Calculated properties

[r2SCAN] C-for-Ge/Si substitution at the NiSi0.5Ge0.5(10-1)/Si0.5Ge0.5(111) heterointerface, 1.88 x 10^14 cm^-2 (remark: another sort of site lies lower; a nearly equal site gives another shift; an idealized interface; this method failed its lab check): energy relative to the main interface site (in place of Si, in the interior of Si0.5Ge0.5) = 0.51 eV, energy relative to the main interface site (in place of Ge, in the interior of Si0.5Ge0.5) = 0.50 eV, energy relative to the main interface site (in place of Si, in the sixth atomic layer of Si0.5Ge0.5) = 0.45 eV, energy relative to the main interface site (in place of Si, in the third atomic layer of Si0.5Ge0.5) = 0.26 eV, energy relative to the main interface site (in place of Ge, in the first atomic layer of Si0.5Ge0.5) = 0.03 eV, energy relative to the main interface site (as an interstitial, in the interface) = -0.38 eV
[r2SCAN+rVV10 with HSE06 band edges] I4/mcm W5Si3(110) on P3121 GaPO4(10-12) (remark: this method failed a lab check: a barrier's change between two metals on one substrate): electron barrier = 2.59 eV, hole barrier = 4.13 eV
[r2SCAN+rVV10] PrHg(111)/hexagonal MoTe2(0001) stack (remark: this method failed a lab check: work of separation): work of separation = 0.89 J/m²
[r2SCAN+rVV10] hexagonal BN(0001)/CaMg2As2(0001) stack: work of separation = 0.36 J/m², shortest distance across = 2.88 Å, interface dipole = -0.89 eV
[HSE06] Si/Si0.75Ge0.25(001) heterostructure with S replacing an interfacial Ge or Si atom, 1.66 x 10^14 cm^-2 (remark: the alloy is an ordered stand-in): segregation energy (from the interior of Si0.75Ge0.25) = 0.01 eV, segregation energy (from the interior of Si) = -0.06 eV, partition energy (inside Si less inside Si0.75Ge0.25) = 0.07 eV
[r2SCAN] germanium replacing silicon at the interface between Sc3Si5(11-20) and Si(001), 1.12 x 10^14 cm^-2 (remark: an idealized interface; this method failed its lab check): electron barrier = 0.07 eV, hole barrier = 0.70 eV
[r2SCAN+rVV10 with HSE06 band edges] ZrSiO4(101)/Pt3Sn(111) interface: electron barrier = 3.31 eV
[r2SCAN with HSE06 band edges] BaGe on 6H-SiC(000-1) (remark: this method failed its lab check): electron barrier = 2.44 eV, hole barrier = 0.47 eV
[r2SCAN with HSE06 band edges] Yb3Ge5 on H-terminated diamond(001) (remark: this method failed its lab check): electron barrier = 3.93 eV, hole barrier = 1.36 eV
[r2SCAN+rVV10] NbSb2(10-1)/Zr2N2S(0001) stack (remark: this method failed a lab check: work of separation): work of separation = 0.44 J/m²
[r2SCAN+rVV10 with HSE06 band edges] Mo0.75W0.25Se2 on ZrNBr: electron barrier from the lower sheet into the upper = 0.705 eV
[dielectric-dependent PBE0] GaN/a-Hf0.8Zr0.2O2 interface (remark: a learned potential made the glass): calculated insulator gap = 6.065 eV